DFT results

Crystal, Symmetry, Theory, Result
IrNiMg2O6, "P2_1/c, no. 14", r2SCAN+U, bulk modulus 162 GPa
AgAsS2, C2/c, r2SCAN, "band centre from the valence band top (filled shells, S 3p) -3.03 eV"